DFT results

monoclinic Sr3Pt8Zn in Cm, No. 8, neutral Pt vacancy (site 2 of 4), 36-atom cell by HSE12s -> N(E) within ~0.4 eV of EF 0.387 states/eV per atom
trigonal Ba2Rh in P-3m1, No. 164, neutral H interstitial, 36-atom cell by LDA -> N(E) within ~0.4 eV of EF 0.567 states/eV per atom
tetragonal MgTi2Pt2 in P4/mbm, No. 127 by MACE-MPA-0 (machine-learned potential) -> C44 53.29 GPa, Poisson's ratio (Voigt–Reuss–Hill average) 0.375, vL (polycrystal) 4.413 km/s, shear sound speed (polycrystalline) 1.974 km/s, elastic-constant Debye temperature TD 256.9 K
ZrS2Br2, neutral S on the Br site in a sheet, 30-atom cell by r2SCAN+D3(BJ)-ATM (remark: doubtful) -> valence band maximum below the vacuum level 6.35 eV
LiZrRhSn in F-43m by r2SCAN -> theoretical widest gap in the density of states around EF 1.479 eV, theoretical HOMO-LUMO gap 1.479 eV
rhombohedral ordered Hf0.5Ti0.5VN2(11-20) surface in R3m, No. 160, 4.5 Å film by r2SCAN+SOC (remark: doubtful: it includes the strain energy of another functional's geometry) -> surface energy γ 2.59 J/m²
monoclinic BeZn3SeTe3(0 1 0) surface in Cm, No. 8, 4.1 Å film by HSE06 -> electron affinity χ 2.52 eV
hexagonal TaWMo2Co12 in P-6m2, No. 187 by r2SCAN -> a-axis length 5.073 angstrom, c-axis length 8.184 angstrom